DFT results

r²SCAN+rVV10 gives the (110) surface of BeGeAs2 [I-42d] an ionization potential of 5.26 eV.
r²SCAN+rVV10 predicts that rock-salt potassium iodide (110)/tetragonal copper indium sulfide (110), lattice match 2 has an ideal work of separation of 0.352 J/m2, a shortest distance across the interface of 2.82 Å and an interface dipole (ID) of -1.22 eV.
r²SCAN+rVV10 predicts that a bilayer with PtSeS on top of molybdenum sulfide selenide has an E$_{b}$ of 16.1 meV/Å², an interlayer spacing of 3.33 Å and an interfacial dipole shift of 0.0379 eV.
r²SCAN+rVV10 gives Mg4OSe3 [Pmn21] a DFT (r2SCAN+rVV10) work of adhesion to the silver (111) surface of 0.78 J/m2, a r2SCAN+rVV10 interfacial energy with Ag(111) of 1.05 J/m2 and a wetting ratio with the silver (111) surface calculated using r2SCAN with the rVV10 van der Waals correction of 0.33.
DFT-r2SCAN predicts that cubic DyAl$_{3}$ [Pm$\bar{3}$m] has a shear modulus G of 72 GPa and an E of 168 GPa.
r²SCAN+rVV10 predicts that tetragonal Cu$_{2}$HgGeS$_{4}$ (001)/cubic barium magnesium tungstate (100) has an ideal work of separation of 1.00 J/m2, a shortest distance across the interface of 1.90 Å and an interface dipole (ID) of 2.10 eV.
r²SCAN+rVV10 predicts that tetragonal yttrium phosphate (100)/tetragonal Ba$_{2}$ZrO$_{4}$ (110), lattice match 2 has an ideal work of separation of 1.45 J/m2, a shortest distance across the interface of 2.09 Å and an interface dipole (ID) of 0.528 eV.
r²SCAN with HSE06 band edges predicts that calcium/zinc selenide (001) (remark: this method failed a lab check: a barrier's change between two contacts on one III–V crystal; this method failed a lab check: a barrier's change between two nitrides or other such compounds on Si or Ge) has an n-type barrier height of -0.234 eV and a p-type barrier height of 2.53 eV.
r²SCAN+rVV10 predicts that tetragonal Zr$_{2}$Ni (110)/fcc copper (111), lattice match 2 has an ideal work of separation of 3.70 J/m2, a shortest distance across the interface of 2.76 Å and a Φ(Zr$_{2}$Ni) − Φ(Cu) of -1.47 eV.
r²SCAN+rVV10 gives orthorhombic Ta$_{5}$B$_{6}$ (010)/tetragonal molybdenum dioxide (100) a shortest distance across the interface of 1.36 Å.
r²SCAN+rVV10 gives a bilayer of Bi$_{3}$Te$_{4}$ (remark: this method failed a lab check: work of separation) a W$_{sep}$ of 0.339 J/m2.
r²SCAN+rVV10 with HSE06 band edges gives the fcc gold (100)/cubic cesium lead bromide (100) interface (remark: this method failed a lab check: a barrier's change between two metals on one substrate) a p-type barrier height of 0.349 eV.